Computed values

B3N2As [I-4m2], -2.4% uniaxial deformation along [001] / GFN1-xTB (tight binding) / energy relative to the unstrained structure 6.406 meV atom⁻¹ / uniaxial normal stress (compression negative) -10.25 GPa
Ag4S3O3 [P1], +2% biaxial strain parallel to (100), zero out-of-plane strain / PBEsol / energy relative to the unstrained structure 5.900 meV atom⁻¹ / ⟨σ_∥⟩ (tension positive) 2.814 GPa
Be2Mg2Se3Te [R3m], -2% uniaxial strain along [1-100] / LDA / energy relative to the unstrained structure 1.947 meV atom⁻¹ / uniaxial normal stress (compression negative) -1.389 GPa
L12 Pd3Sn [Pm-3m], +3% (110) biaxial strain / MACE-MPA-0 (machine-learned potential) / energy relative to the unstrained structure 21.97 meV atom⁻¹ / ⟨σ_∥⟩ (tension positive) 6.871 GPa
LuMoO4Br [P-1], -1.6% uniaxial deformation along [001] / r2SCAN / energy relative to the unstrained structure 1.470 meV atom⁻¹ / uniaxial normal stress (compression negative) -1.708 GPa
RbKAlF5 [Pmmm], shear strain of +3% between the [010] and [100] directions / SevenNet-0 (machine-learned potential) / energy relative to the unstrained structure 0.493 meV atom⁻¹ / shear stress σ_s 0.295 GPa
YFI2 [P6_3/mmc], +3% (11-20) biaxial strain / r2SCAN+D3(BJ)-ATM / energy relative to the unstrained structure 6.933 meV atom⁻¹ / ⟨σ_∥⟩ (tension positive) 1.173 GPa
Mg5S4Te [I-4m2], +2% biaxial strain in the (001) plane, other dimensions held / LDA / energy relative to the unstrained structure 7.034 meV atom⁻¹ / ⟨σ_∥⟩ (tension positive) 2.164 GPa
TiGaSi [Cmcm], +0.8% uniaxial deformation along [010] / CHGNet 0.3.0 (machine-learned potential) / energy relative to the unstrained structure 0.212 meV atom⁻¹ / uniaxial normal stress (compression negative) 0.426 GPa
AlIn3P4 [P-43m], -3% [111] uniaxial strain, lateral dimensions fixed / PET-MAD-S 1.6 (machine-learned potential) / energy relative to the unstrained structure 8.947 meV atom⁻¹ / uniaxial normal stress (compression negative) -4.008 GPa
CsKAg2O4 [C2], -2% (001) biaxial strain / r2SCAN / energy relative to the unstrained structure 2.369 meV atom⁻¹ / ⟨σ_∥⟩ (tension positive) -0.877 GPa
HfSnPt2Se8 [P2/m], +2.4% uniaxial strain along [100], other dimensions held / r2SCAN+D3(BJ) / energy relative to the unstrained structure 4.795 meV atom⁻¹ / uniaxial normal stress (compression negative) 2.671 GPa
LaCu2InO4 [P-3m1], +3% (0001) biaxial strain / r2SCAN / energy relative to the unstrained structure 13.42 meV atom⁻¹ / ⟨σ_∥⟩ (tension positive) 4.337 GPa
BaMg5P4 [P-3m1], +0.75% uniaxial deformation along [1-100] / r2SCAN / energy relative to the unstrained structure 0.272 meV atom⁻¹ / uniaxial normal stress (compression negative) 0.522 GPa
CdHg3O4 [Pm], +2% (010) biaxial strain / PET-MAD-S 1.6+D3(BJ) (machine-learned potential) / energy relative to the unstrained structure 4.888 meV atom⁻¹ / ⟨σ_∥⟩ (tension positive) 2.378 GPa
Cs2RbRhF6 [R-3], shear strain of +0.75% between the [11-20] and [0001] directions / PET-MAD-S 1.6 (machine-learned potential) (remark: doubtful) / energy relative to the unstrained structure 0.073 meV atom⁻¹ / shear stress σ_s 0.197 GPa
PbSnSSe [P2/m], -1.5% [100] uniaxial strain, lateral dimensions fixed / r2SCAN+rVV10 / energy relative to the unstrained structure 1.781 meV atom⁻¹ / uniaxial normal stress (compression negative) -1.451 GPa
CaCuO2 [P4/mmm], +1.5% uniaxial strain along [110] / PET-MAD-S 1.6 (machine-learned potential) / energy relative to the unstrained structure 2.665 meV atom⁻¹ / uniaxial normal stress (compression negative) 4.913 GPa
AlB3P4 [Cm], +1.6% biaxial strain parallel to (010), zero out-of-plane strain / CHGNet 0.3.0 (machine-learned potential) / energy relative to the unstrained structure 6.524 meV atom⁻¹ / ⟨σ_∥⟩ (tension positive) 4.886 GPa
AuCuAl2Se4 [I-4], shear strain of +2.25% between the [100] and [001] directions / rev-vdW-DF2 / energy relative to the unstrained structure 0.466 meV atom⁻¹ / shear stress σ_s 0.451 GPa
Ga4Te3Se [Pm], +4.5% shear strain between [100] and [010] / rVV10 / energy relative to the unstrained structure 4.854 meV atom⁻¹ / shear stress σ_s 1.144 GPa
BaNiO2 [Cmcm], shear strain of +3.6% between the [001] and [010] directions / r2SCAN / energy relative to the unstrained structure 1.483 meV atom⁻¹ / shear stress σ_s 0.837 GPa
Zn5Se3STe [Cm], -1% (001) biaxial strain / PBEsol / energy relative to the unstrained structure 1.238 meV atom⁻¹ / ⟨σ_∥⟩ (tension positive) -0.882 GPa
BaWSe4 [I4_1/amd], -2% (001) biaxial strain / PBEsol / energy relative to the unstrained structure 4.234 meV atom⁻¹ / ⟨σ_∥⟩ (tension positive) -1.035 GPa